Simulation summary

r2SCAN gives Al substituting for Mo at the (211) twin boundary in C11b MoSi2 (substituting on the most compressed Mo site, one solute atom per 0.85 nm²) (remark: not checked against measurements) a segregation energy relative to a substitutional site in bulk MoSi2 (negative = favorable segregation) of -0.52 eV.